- K3TaTe2Se2 (Pnma): r²SCAN+rVV10 volume 35.5 Å³ per atom